Simulation summary

formula; symmetry; theory; reflectance at 450 nm [%]; reflectance at 550 nm [%]; reflectance at 633 nm [%]; reflectance at 650 nm [%]
MgCu2Ag; Pmmn, no. 59; DFT (r2SCAN); 65; 83; 89; 90
Mg2Pd8Ga; C2/m, no. 12; DFT (r2SCAN); 55; 59; 62; 62